[DFT-HSE06] m-HfO2, nearest-neighbor In_Hf–Zr_Hf pair, charge 0, spin 1/2, about C1 symmetry, nucleus: Zr with 7 O at 2.02 to 2.27 Å, part of the defect, 3.87 Å from the atom with the most spin (remark: the isotropic part is numerically unsure by about 3 MHz; the isotropic part lacks core polarization): A(⁹¹Zr) principal value (smallest in magnitude) = 0.23 MHz, A(⁹¹Zr) principal value (middle in magnitude) = 0.44 MHz, zirconium-91 principal hyperfine coupling (largest in magnitude) = 0.50 MHz